Calculated properties

EAM (force field) predicts that Pd4PtNi5 (No. 12) has a bulk modulus of 166 GPa. PET-OMat-S (machine-learned potential) gives Rh2Ni3 (No. 139) a bulk modulus of 210 GPa. r2SCAN predicts that Mg2TaS3 (No. 164) has a bulk modulus of 109 GPa. SevenNet-0 (machine-learned potential) gives RuCoNi (No. 156) a bulk modulus of 250 GPa. EAM (force field) gives Co4PdCu (P-6) a bulk modulus of 165 GPa. EAM (force field) predicts that B11 TiAg (P4/nmm) has a bulk modulus of 94 GPa. MACE-MPA-0 (machine-learned potential) gives YNbNi2Sn2 (No. 160) a bulk modulus of 117 GPa. PET-OMat-S (machine-learned potential) predicts that Ti5Cu3Pt2 (P3m1) has a bulk modulus of 128 GPa. HSE06 gives Ba6MgHg (I4/mmm) a bulk modulus of 11 GPa. MACE-MPA-0 (machine-learned potential) gives MnCu2Ga (P4/mmm) (remark: not the ground state) a bulk modulus of 115 GPa. PET-MAD-S 1.6+D3(BJ) (machine-learned potential) gives Rb2Li2ZrS4 (No. 21) a bulk modulus of 20 GPa. r2SCAN gives SrMnTeO6 (P312) a bulk modulus of 110 GPa.